DFT results

Formula  Space group  System  Theory  Remark  Result
In-doped wurtzite Al0.83Sc0.17N with In on 8.33% of cation sites  -  zero stress, one Al36Sc8In4N48 special quasirandom structure (SQS), single-domain  DFT-LDA  not checked against measurements  piezoelectric constant e33 1.98 C/m²; piezoelectric constant e31 -0.71 C/m²; piezoelectric constant e15 -0.35 C/m²; piezoelectric constant e31,f of a clamped film -1.65 C/m²
gaseous LaCp  -  name: (cyclopentadienyl)lanthanum  PBE0-D3(BJ)//ωB97X-D3(BJ)  not checked against measurements; a ground state's spin is unsure  adiabatic ionization energy 4.78 eV; vertical electron affinity 0.59 eV; adiabatic electron affinity 0.61 eV
gaseous PH2(vinyl)  -  name: vinylphosphine  binary-encounter-Bethe (BEB) theory on Hartree-Fock orbitals with an ωB97M-V threshold  not checked against measurements  total electron-impact ionization cross section at 70 eV 9.14 Å²; total electron-impact ionization cross section at 100 eV 8.67 Å²; total electron-impact ionization cross section at 200 eV 6.63 Å²; total electron-impact ionization cross section at 500 eV 3.77 Å²; total electron-impact ionization cross section at 1000 eV 2.26 Å²
beta-silicon nitride  -  platinum at an interstitial site (Pt_i), charge +1, spin 1/2, about Ci symmetry, nucleus: Si with 4 N at 1.71 to 1.77 Å, 2.8 Å from the atom with the most spin, mean of 2 alike  HSE06 hybrid DFT  -  net spin on the atom (in its Voronoi cell) -0.002 electrons; net s spin on the atom (in its PAW sphere) -0.001 electrons; net p spin on the atom (in its PAW sphere) -0.002 electrons; net d spin on the atom (in its PAW sphere) 0.001 electrons
MgAlSi  No. 62  -  RPBE  not checked against measurements  squared Drude plasma energy (along a) 12.1 eV²; squared Drude plasma energy (along b) 47.0 eV²; squared Drude plasma energy (along c) 35.7 eV²
fluorine-terminated bixbyite-type In2O3(111) with a F surface density of 3.4 nm⁻²  -  ligand transfer F* + Si(CH3)3(NMe2) → NMe2* + SiF(CH3)3, which hands NMe2 to a top In atom (originally bonded to 3 O and 3 F), surface unit cell of 1.78 nm²  rev-vdW-DF2//r2SCAN+rVV10  r2SCAN+rVV10 missed its lab check on barriers; a higher saddle may lie on the way; the barrier may be largely the molecule's release from another site  activation barrier (from the adsorbed state) 1.79 eV; transition-state energy (relative to the separated reactants) 0.96 eV; reverse barrier (from the adsorbed products) 0.55 eV
AbA-BcB-AbA-BcB-stacked 4-layer WSe2  -  stacking sequence read from the bottom up, capital letters denote anions  HSE06 on r2SCAN+rVV10 geometries  not checked against measurements  valence band maximum relative to the vacuum above (at Γ) -5.284 eV; share of the valence band maximum on layer 1 from the bottom 10 %; share of the valence band maximum on layer 2 from the bottom 43 %; share of the valence band maximum on layer 3 from the bottom 37 %; share of the valence band maximum on layer 4 from the bottom 10 %; conduction band minimum relative to the vacuum above (at 0.53 of the way from Γ to K) -3.591 eV
gaseous 2-butyne  -  C atom (bonded to 2 C; one of 2 alike), isolated molecular species  HSE06 ΔSCF on r2SCAN+rVV10 geometries  -  core-level C 1s binding energy (from the vacuum level, calibrated to one measured line) 290.18 eV; core-level C 1s binding-energy shift (relative to C bonded to 4 H in gaseous CH4) -0.66 eV
InGaZnO4 quenched into the amorphous state at 3 K ps⁻¹  -  O atom (bonded to 3 In and 1 Ga at 1.80 to 2.38 Å), melt-quench model no. 3, without defects  LAK on r2SCAN geometries  such values missed their lab check; a learned potential made the glass  quadrupole coupling C_Q of ¹⁷O -3.07 MHz
polar orthorhombic (Pca21) ZrO2 with Y on 6.25% of the cation sites and Ta on 6.25% of the cation sites  -  one Zr28Y2Ta2O64 quasi-random supercell as a single-domain (001) film, equibiaxial strain of 0%, Voigt axes set with 1 on the long axis and 3 on the polarization vector counted from the fluorite structure  GGA-PBEsol  not checked against measurements  elastic constant C11 356 GPa; elastic constant C22 370 GPa; elastic constant C33 357 GPa; elastic constant C23 125 GPa; elastic constant C13 111 GPa; elastic constant C12 142 GPa
α-quartz SiO2  P3221  C on O's site next to Ga on Si's site, charge -1, spin 1, about C1 symmetry, nucleus: O with 2 Si at 1.61 to 1.62 Å, 2.81 Å from the atom with the most spin  HSE06 hybrid DFT  -  net p spin on the atom (in its PAW sphere) 0.024 electrons
electron-impact dissociative attachment of FeOCl2 gas forming FeOCl and Cl⁻  -  -  B2GP-PLYP-D3(BJ)//ωB97X-D3(BJ)  not checked against measurements; the double hybrid and the other functionals disagree; spin-contaminated; a ground state's spin is unsure  thermochemical threshold energy at 0 K -2.22 eV
the reaction Ti(CH3CH(CH3)O)4* + H* → Ti(CH3CH(CH3)O)3* + CH3CH(CH3)OH* on Al-terminated γ-TiAl(110)  -  -  r2SCAN+rVV10//rev-vdW-DF2  this method puts whole depositions too far uphill; the slab's lower magnetic state isn't used  reaction energy (each species adsorbed separately) 1.54 eV
epi-GaP on (001) Si with no strain relaxation  -  Ga atom (bonded to 4 P at 2.36 Å; 2.7 Å into the GaP from the interface) in a stack  r2SCAN ΔSCF on HSE06 geometries  atoms' shifts narrowly missed their lab check; one small model of the interface  core-level Ga 2p binding-energy shift (relative to the mean line inside the GaP) -0.02 eV
substitutional S atom in the top layer of Pd(100)  -  S moves off-site on relaxation  rev-vdW-DF2  -  height of S above the clean surface's top atoms 0.60 Å; displacement of S from the lattice site 1.92 Å; distance from S to the nearest Pd 2.24 Å; Bader charge of S -0.15 e; largest displacement of a host atom 0.23 Å
clean RuAl(110)  -  C atom (in CH3; bonded to 3 H, and to 2 Ru of the surface) of reacted SiMe3Cl (split into C2H6Si (on Ru), CH3 (on Ru) and Cl (on Al and Ru)), adsorbate coverage of 1.00 per nm²  PBEsol ΔSCF on r2SCAN+rVV10 geometries  its lab check passed, but had no case like this; other products may be lower  core-level C 1s binding energy (from the Fermi level, calibrated to one measured line) 283.97 eV
C2H5/Mo(110)  -  1.12 nm² surface supercell  optB88-vdW//rev-vdW-DF2  -  mean formation energy per adsorbate (0.9 per nm², against CH4(g) and H2(g)) 0.49 eV; mean formation energy per adsorbate (1.8 per nm², against CH4(g) and H2(g)) 0.50 eV; mean formation energy per adsorbate (2.7 per nm², against CH4(g) and H2(g)) 0.52 eV; mean formation energy per adsorbate (3.6 per nm², against CH4(g) and H2(g)) 0.53 eV; mean formation energy per adsorbate (4.5 per nm², against CH4(g) and H2(g)) 0.62 eV; mean formation energy per adsorbate (5.3 per nm², against CH4(g) and H2(g)) 0.65 eV
an O vacancy near the interface of amorphous HfO2 on amorphous InGaZn4O7  -  0.9 Å into the amorphous InGaZn4O7 from interface 2, total charge +2, reaction: H in the O vacancy + H on a nearby anion → the vacancy + H2  r2SCAN meta-GGA  one path at one site in one model; the H2 is bound to the site; an end point may not be fully relaxed; the end is hardly a minimum; more than one step, with one saddle converged; the path dips below its start; only H's modes are counted; not checked against measurements  zero-point correction to the forward barrier (with hydrogen) -0.115 eV; zero-point correction to the forward barrier (with deuterium) -0.081 eV; zero-point correction to the reverse barrier (with hydrogen) -0.005 eV; zero-point correction to the reverse barrier (with deuterium) -0.003 eV; zero-point correction to the reaction energy (with hydrogen) -0.110 eV; zero-point correction to the reaction energy (with deuterium) -0.078 eV
C solute at the Σ9(114)[1-10] STGB in fcc Ir  -  solute coverage of one atom per 1.25 nm²  GGA-PBEsol  only its sign in r2SCAN was checked against measurements; the parted cell's thin grains changed as it relaxed  Rice-Wang change in the work of separation per solute atom (negative if embrittling) (solute left where the cleavage finds it) -0.77 eV
CH3O on Ru(0001) with preadsorbed ethylbenzene (1.3 molecules/nm²)  -  1.59 nm² cell, PhEt: ethylbenzene  rev-vdW-DF2  this method missed its lab check on clean surfaces  formation energy (against CH4(g), H2O(g) and H2(g)) 0.50 eV
bare Cu(111)  -  reaction HfCp(NMe2)3 → C11H22HfN3* + H* (by C-H scission; HfCp(NMe2)3 = (cyclopentadienyl)tris(dimethylamido)hafnium) at a full inhibitor layer of iodoethane (bound by EtI → C2H5* + I*; 2.7 per nm²), 1.48 nm² cell, gas at 10 Pa  transition-state theory on optB88-vdW//r2SCAN+rVV10  not checked against measurements; a product has no bond to the surface, and might desorb; an unconfirmed saddle; the inhibitors move aside, over an unknown barrier; with estimated vibrations  log10 of the reverse rate constant in s⁻¹ (250 °C) 11.6
amorphous ternary oxide containing gallium and zinc in a mole ratio of 1 to 1  -  O atom (bonded to 1 Ga and 3 Zn; to 1 Ga and 2 Zn without the defect; 3.38 Å from the defect) at an O vacancy (charge 0; the missing O was bonded to 1 Ga and 3 Zn; nearest metals Ga at 1.6 Å, Zn at 1.8 Å, Zn at 2.5 Å, Zn at 2.7 Å and Ga at 3.6 Å)  LAK on r2SCAN geometries  such values missed their lab check; a learned potential made the glass  quadrupole coupling C_Q of ¹⁷O 2.52 MHz
7-cation-layer free-standing (110) slab of NaCl-type MgO (Fm-3m)  -  nothing adsorbed on either face  r2SCAN+rVV10  not checked against measurements; the k-mesh can miss a band edge  ionisation energy (mean of both faces) 4.85 eV; electron affinity (mean of both faces) 2.24 eV; calculated band gap (counting any surface states) 2.61 eV
bare GaP (001) slab with a mixed-dimer 2×4 reconstruction  -  reaction In(CH3)3(g) → In(CH3)2* + CH3* (dissociative adsorption; In(CH3)2 goes to the P atom and CH3 to the Ga atom) at the two atoms of one dimer (bare Ga and bare P), surface cell area 2.36 nm²  RPBE//r2SCAN+rVV10  not checked against measurements  reaction energy (from the separated reactants to the product) -0.87 eV